tetragonal Sn2Mg2Ba(100) (space group P4/nmm), 9.7 Å film | PBEsol | work function φ: 3.51 eV
rhombohedral In4AuNi2(10-11) (space group R-3m), 10.7 Å film | r2SCAN | work function φ: 4.02 eV
monoclinic MoTa2(100) (space group C2/m), 8.0 Å film | HSE06 | work function φ: 3.93 eV
Ga2Sn2Bi (space group P4/mbm), (100) surface, 8.5 Å film | HSE06 | work function φ: 4.20 eV
AuTi, thin (100)-oriented layer, about 14 Å thick | vdW-DF | work function φ: 3.98 eV
cubic AlCo2Si(110) (space group Fm-3m), 5.9 Å film | PBEsol | work function φ: 4.94 eV
Al6Cu3Ir, thin (11-20)-oriented layer, about 8 Å thick | PBEsol | work function φ: 4.68 eV
D019 Ir3W(10-10), 19.0 Å film | HISS | work function φ: 5.19 eV
orthorhombic In3Pt2Sr(110) (space group Cmcm), 6.7 Å film | r²SCAN+SOC | work function φ: 2.31 eV
rhombohedral CuNi2Y(11-20) (space group R-3m), 8.1 Å film | r2SCAN | work function φ: 4.06 eV
tetragonal Al4AuPd(101) (space group P4/mmm), 13.7 Å film | PBEsol | work function φ: 4.37 eV
CrMo2CN2 (space group P-6m2), (11-20) surface, 4.2 Å film | r²SCAN+rVV10 | work function φ: 4.24 eV
monoclinic CuIrBa(100) (space group C2/m), 21.2 Å film | rVV10 | work function φ: 2.79 eV
PdSe, (11-20) film, about 11 Å thick, with Te for the outermost Se | rev-vdW-DF2 | work function φ: 4.96 eV
orthorhombic Ni4Fe3(001) (space group Immm), 8.7 Å film | LDA | work function φ: 4.36 eV
Sr2Pd (space group Pnma), (001) surface, 4.8 Å film | r²SCAN+SOC | work function φ: 2.24 eV
NbPt6Ni2 (space group C2/m), (001) surface, 11.5 Å film | PBEsol | work function φ: 5.31 eV
cubic Co8N(111) (space group Fm-3m), 16.4 Å film | r2SCAN | work function φ: 5.17 eV
monoclinic PtNbS2Se2 (space group Pm), atomically thin sheet, 5 layers | optB88-vdW (remark: doubtful) | work function φ: 5.15 eV
monoclinic FeY2C2(001) (space group C2/m), 5.6 Å film | HSE12s (remark: doubtful) | work function φ: 2.19 eV
orthorhombic SnBa3Cl2(010) (space group Immm), 9.9 Å film | MS-B86bl | work function φ: 1.90 eV
VMoSi, (10-10) film, about 12 Å thick (on the ordered crystal's own axes), with Nb for the outermost V | PBEsol | work function φ: 4.64 eV
BaMg2Ga6 (space group Immm), (100) surface, 8.6 Å film | TM | work function φ: 3.65 eV
HfZr2CN2 (space group I4/mmm), (110) surface, 11.4 Å film | r2SCAN | work function φ: 2.42 eV